ωB97X-D3(BJ) run on the gas-phase protolysis Rh(Me-amd)(CO)2 + CH3SH → Rh(CH3S)(CO)2 + HMe-amd, HMe-amd: N,N'-dimethylacetamidine, Me-amd: N,N'-dimethylacetamidinate finished: r(Rh–N) of the reacting bond in the first reactant = 2.07 Å, Mayer bond order of the first reactant's reacting rhodium–nitrogen bond = 0.93, first reactant's Hirshfeld charge on rhodium = 0.22 e, internuclear distance of the reacting H–S bond in the second reactant = 1.34 Å, H-S Mayer BO (reacting bond, reactant 2) = 0.98